Computed values

r2SCAN+rVV10 predicts that cristobalite-type boron arsenate in #82 has a density of 3.71 g/cc, an energy relative to competing phases of -52 meV per atom and a cohesive energy per atom of 5.32 eV/atom. In the lab, it shows a density of 3.642 g/cm³.
vdW-DF3-opt2 gives ZrTe$_2$Se in #11 a density of 6.47 g/cc, an energy relative to competing phases of 41 meV per atom and a DOS at the Fermi level of 0.27 per eV per atom.
r2SCAN gives Na$_4$CuAu in #97 a density of 4.04 g/cc, an energy relative to competing phases of 85 meV per atom and a DOS at the Fermi level of 0.31 per eV per atom.
r2SCAN gives NaCa in #221 a density of 1.32 g/cc, an energy relative to competing phases of 78 meV per atom, a cohesive energy per atom of 1.50 eV/atom and a DOS at the Fermi level of 0.73 per eV per atom.
r2SCAN+U predicts that NiCoMn$_2$O$_6$ in #146 has a density of 5.61 g/cc and an energy relative to competing phases of 1 meV per atom.
r2SCAN+rVV10 predicts that K$_2$SnSe$_3$ in #62 has a density of 3.84 g/cc and a cohesive energy per atom of 3.26 eV/atom. When K2SnSe3 (triclinic, P-1) is measured, the density is 3.53 g/cm³ (single crystal, calculated from X-ray cell).
r2SCAN gives CsNaNi$_4$As$_4$ in #123 a density of 5.84 g/cc, an energy relative to competing phases of 18 meV per atom, a cohesive energy per atom of 3.60 eV/atom and a DOS at the Fermi level of 0.53 per eV per atom.
optB86b-vdW predicts that BiIrBr$_6$ in #146 has a density of 5.97 g/cc.
r2SCAN gives Rb$_2$TiF$_6$ (rubidium hexafluorotitanate) in #164 a density of 3.84 g/cc, an energy relative to competing phases of -56 meV per atom and a cohesive energy per atom of 4.81 eV/atom. Measurements on it find a density of 3.6 g/cm³.
r2SCAN+rVV10 gives In$_4$Ga$_3$Se$_3$ in #147 a density of 5.92 g/cc, an energy relative to competing phases of 32 meV per atom, a cohesive energy per atom of 3.15 eV/atom and a DOS at the Fermi level of 0.14 per eV per atom.
r2SCAN+rVV10 gives Na$_3$As (sodium arsenide) in #194 a density of 2.45 g/cc, an energy relative to competing phases of -240 meV per atom and a cohesive energy per atom of 2.16 eV/atom. Experimentally, Na3As (P63/mmc) has a density of 2.36 g/cm³.
r2SCAN+rVV10 gives Ba$_2$AgF$_7$ in #2 a density of 5.39 g/cc, an energy relative to competing phases of 42 meV per atom and a cohesive energy per atom of 4.39 eV/atom.